Simulation summary

## CrSn3(PO4)6 (R3)
r2SCAN results
electron effective mass in the ab plane: 42 m0
m_e*[001]: 41 m0